Cu4Au in I4/m, tetragonal / PET-OMat-S (machine-learned potential) / E_f: 0.0 eV/atom